Calculated properties

compound	space group	case	observed	theory	remark	magnetic moment [μB per atom]
InCr2VO8	C2/m	-	-	PBE+U	-	0.17
TiIn3O6	R3	-	-	PW91	-	0.02
Co₉Ag₂Cu intermetallic	Pm	+3% shear strain between [100] and [010]	-	PBEsol	-	1.20
MnNiP (manganese nickel phosphide)	P6̄2m	+2.4% biaxial strain in the (10-10) plane	-	PBEsol	-	0.76
MnRuAs	P-62m	at 1.5 GPa	MnRuAs (Fe2P type, P-62m) at ambient pressure: saturation moment per atom = 1.3 μB	PBE	-	1.32
FePb₂TaO₆ (iron lead tantalum oxide)	Pmma	-	-	PBEsol+U	not the ground state	0.50
rutile VO₂	-	spins ferromagnetic	-	PBE	-	0.33
Fe₂CoNi intermetallic	P3m1	-	-	LAK	-	2.04
Mn₅FeSn₂ intermetallic	Amm2	+1.2% biaxial strain in the (010) plane	-	r²SCAN	-	2.24
MnVO₄ (manganese vanadium oxide)	Cmmm	+2% biaxial strain in the (001) plane	-	PBE	doubtful	0.61
α-FeSO₄	-	spins alternating (001) planes	-	PBE	-	0.00
Ba2SiVS6	P-3m1	on the lattice of Ba2TiVS6	-	LDA	-	0.10
Co₃NiCu₂ intermetallic	Cm	-	-	RPBE	-	0.94
Ti₃Co₃B (titanium cobalt boride)	Fd3̄m	-	-	PBE	-	0.25
Ti6GaPb	Pm-3	-	-	revPBE	-	0.05
FePt₂Ni intermetallic	P4/mmm	+2% biaxial strain in the (110) plane	-	PBE	-	1.19
Ag₃Cr₂NiO₆ (silver chromium nickel oxide)	C2/m	-	-	PBE+U	-	0.58
Li₈CoO₆ (lithium cobalt oxide)	P6₃cm	-	-	LDA	-	0.33
FeCoO2	P3m1	-1.5% uniaxial strain along [0001]	-	PBEsol	-	1.73
Cs₅RbFe₂O₅ (cesium rubidium iron oxide)	Cm	-	-	PBE+U	-	0.00
Li₂VTe₂ (lithium vanadium telluride)	P4̄m2	-	-	r²SCAN	-	0.60
TiCo₆Ge₃Si₃	P3m1	-	-	RPBE	-	0.04
CoMgF₄ (cobalt magnesium fluoride)	Cmmm	-	-	PBE	-	0.50
Ge₂VSbTe₅	P3m1	-2.25% biaxial strain in the (0001) plane	-	rev-vdW-DF2	-	0.23